compound; symmetry; system; functional; remark; result
Au4InSi(100) surface; P-1; d_slab = 13.4 Å; DFT-r2SCAN; doubtful: the cells may differ in a second way, such as a distortion that only some of them made, so their differences needn't come from the stated change; electronic density of states near the Fermi level (within about 0.2 eV) 0.311 states/eV per atom
NpNi2Ge2(100) surface; I4/mmm; d_slab = 8.0 Å; DFT-PBEsol; not the ground state; "electronic density of states near the Fermi level (within about 0.2 eV) 1.947 states/eV per atom; spin polarization around the Fermi energy 73.80 %; max. atomic spin moment ms 3.676 Bohr magnetons"
ReO3; P6/mmm; -; HSE12s+SOC; -; "electronic density of states near the Fermi level (within about 0.2 eV) 0.158 states/eV per atom; average band velocity magnitude at EF 8.487 10⁵ m/s"
Ni3Cu2Ga; P-3m1; -; DFT-HSE06; -; electronic density of states near the Fermi level (within about 0.2 eV) 0.258 states/eV per atom